Simulation summary

a shorted capacitor of tetragonal (P4mm) PbTiO3 (001) on SrO-ended SrRuO3(001) and under Ag(001), 17 cation planes thick, ending in TiO2, cubic perovskite SrRuO3 and fcc Ag strained to fit the film, abrupt single-domain model, polarized away from the top interface, reached by spontaneous reversal from the opposite polarity by r2SCAN+rVV10 (remark: not checked against measurements; the top electrode is strained by up to 5.0%; carriers spilled into the film in r2SCAN+rVV10, so barriers and fields reflect a pinned band edge, not the interface) → out-of-plane polarisation P_⊥ (film-centre structure, zero field) 67.7 μC/cm²
W/o-Hf₀.₅Zr₀.₅O₂/W stack in short circuit ((001)-oriented Pca2_1 film, (110)-oriented metal), 8 cation planes thick, ordered alloy, bcc W strained to fit the film, abrupt single-domain model, polarization counted from cubic fluorite, with Mg in place of all the outermost cations and 1 O removed for each outermost cation at its top interface, polarized toward the top interface by r2SCAN+rVV10 (remark: not checked against measurements; the film became distorted at an interface) → out-of-plane polarization change ΔP_z from cubic fluorite to the film-center structure at zero field 61.2 μC/cm², mid-film electric displacement 63.1 μC/cm², out-of-plane strain at the film center relative to bulk with the same in-plane lattice parameters -0.2 %, bulk ⟨Δz⟩ (mean out-of-plane polar cation–anion offset) 0.29 Å
slab of Pca2_1 Hf₀.₅Zr₀.₅O₂(111) in contact on both sides with the (111) surface of short-circuited iridium electrodes, 6 cation planes thick, ordered alloy, fcc Ir strained to fit the film, abrupt single-domain model, polarization counted from cubic fluorite, with 1/2 O removed for each outermost cation at its top interface, polarized away from the top interface by r2SCAN+rVV10 (remark: not checked against measurements) → out-of-plane polarization change ΔP_z from cubic fluorite to the film-center structure at zero field 34.4 μC/cm², mid-film electric displacement 35.3 μC/cm², out-of-plane strain at the film center relative to bulk with the same in-plane lattice parameters -0.1 %, bulk ⟨Δz⟩ (mean out-of-plane polar cation–anion offset) 0.17 Å
short-circuited stack of SrO-terminated SrRuO₃(001) bottom electrode, tetragonal P4mm PbTiO₃ (001) film and Ir(001) top electrode, film 17 cation planes thick, TiO₂-terminated, cubic perovskite SrRuO₃ and fcc Ir both strained to fit the film, abrupt interfaces and a single domain, polarized downward, reached by spontaneous polarization reversal from up by r2SCAN+rVV10 (remark: not checked against measurements; carriers spilled into the film in r2SCAN+rVV10, so barriers and fields reflect a pinned band edge, not the interface) → out-of-plane polarisation P_⊥ (film-centre structure, zero field) 76.2 μC/cm², mid-film electric displacement 74.7 μC/cm²
tetragonal-phase (P4mm) KNbO₃(001) with LaO-terminated LaNiO₃(001) top and bottom contacts shorted together, 17 cation planes thick, ending in NbO2, cubic perovskite LaNiO3 strained to fit the film, started as one domain, polarity named as it started by r2SCAN+rVV10 (remark: not checked against measurements; the film split into two opposed domains, so its polarization and field are only means; carriers spilled into the film in r2SCAN+rVV10, so barriers and fields reflect a pinned band edge, not the interface) → out-of-plane polarisation P_⊥ (film-centre structure, zero field) 15.4 μC/cm²
polar Pca2_1 Hf₀.₅Zr₀.₅O₂(001) slab between two RuAl(110) electrodes held at the same potential, 8 cation planes thick, ordered alloy, CsCl-type RuAl strained to fit the film, abrupt single-domain model, polarization counted from cubic fluorite, with 1/2 O added and 1/2 H added for each outermost cation at its top interface, polarized toward the top interface by r2SCAN+rVV10 (remark: not checked against measurements) → out-of-plane polarization change ΔP_z from cubic fluorite to the film-center structure at zero field 56.2 μC/cm², mid-film electric displacement 56.8 μC/cm², out-of-plane strain at the film center relative to bulk with the same in-plane lattice parameters -0.1 %, bulk ⟨Δz⟩ (mean out-of-plane polar cation–anion offset) 0.29 Å
short-circuited RuO₂(100)/Pca2_1-Hf₀.₅Zr₀.₅O₂(001)/RuO₂(100) heterostructure with each electrode terminated by its O plane, 8 cation planes thick, ordered alloy, rutile RuO2 strained to fit the film, abrupt single-domain model, polarization counted from cubic fluorite, with 1/2 N added for each outermost cation at its top interface, polarized toward the top interface by r2SCAN+rVV10 (remark: not checked against measurements) → out-of-plane polarization change ΔP_z from cubic fluorite to the film-center structure at zero field 52.6 μC/cm², out-of-plane strain at the film center relative to bulk with the same in-plane lattice parameters -0.5 %, bulk ⟨Δz⟩ (mean out-of-plane polar cation–anion offset) 0.29 Å
a shorted capacitor of wurtzite Ga0.67Sc0.33N (0001) between Ag(111) electrodes, 8 cation planes thick, ordered alloy with zigzag chains of the rarer cation, fcc Ag strained to fit the film, abrupt single-domain model by r2SCAN+rVV10 (remark: not checked against measurements) → out-of-plane polarization change ΔP_z from the layered hexagonal phase to the film-center structure at zero field 111.4 μC/cm², mid-film electric displacement 108.9 μC/cm², out-of-plane strain at the film center relative to bulk with the same in-plane lattice parameters -0.2 %, bulk ⟨Δz⟩ (mean out-of-plane polar cation–anion offset) 0.58 Å
Ru/o-ZrO₂/Ru stack in short circuit ((111)-oriented Pca2_1 film, (0001)-oriented metal), 6 cation planes thick, hcp Ru strained to fit the film, abrupt single-domain model, polarization counted from cubic fluorite, with 1/2 N added for each outermost cation at its top interface, polarized toward the top interface by r2SCAN+rVV10 (remark: not checked against measurements) → out-of-plane polarization change ΔP_z from cubic fluorite to the film-center structure at zero field 38.3 μC/cm², mid-film electric displacement 39.4 μC/cm², out-of-plane strain at the film center relative to bulk with the same in-plane lattice parameters -0.2 %, bulk ⟨Δz⟩ (mean out-of-plane polar cation–anion offset) 0.17 Å
a shorted capacitor of polar (Pca21) ZrO2 (001) between Mo(110) electrodes, 10 cation planes thick, bcc Mo strained to fit the film, abrupt single-domain model, polarization counted from cubic fluorite by r2SCAN+rVV10 (remark: not checked against measurements) → out-of-plane polarization change ΔP_z from cubic fluorite to the film-center structure at zero field 53.6 μC/cm², mid-film electric displacement 53.5 μC/cm², out-of-plane strain at the film center relative to bulk with the same in-plane lattice parameters 0.0 %, bulk ⟨Δz⟩ (mean out-of-plane polar cation–anion offset) 0.29 Å
a shorted capacitor of polar (Pca21) HfO2 (001) between C-ended TiC(111) electrodes, 8 cation planes thick, rock-salt TiC strained to fit the film, single domain, polarization counted from cubic fluorite by r2SCAN+rVV10 (remark: not checked against measurements; an electrode reconstructed; an interface reacted) → out-of-plane polarization change ΔP_z from cubic fluorite to the film-center structure at zero field 66.1 μC/cm², mid-film electric displacement 69.1 μC/cm², out-of-plane strain at the film center relative to bulk with the same in-plane lattice parameters -0.7 %
slab of Pca2_1 HfO₂(111) in contact on both sides with the (111) surface of short-circuited nickel electrodes, single-domain slab with 6 cation planes, fcc nickel strained to fit it, atomically abrupt interfaces, polarization measured from the cubic fluorite structure by r2SCAN+rVV10 (remark: not checked against measurements) → out-of-plane polarization change ΔP_z from cubic fluorite to the film-center structure at zero field 32.1 μC/cm², mid-film electric displacement 32.4 μC/cm², out-of-plane strain at the film center relative to bulk with the same in-plane lattice parameters 0.0 %, bulk ⟨Δz⟩ (mean out-of-plane polar cation–anion offset) 0.17 Å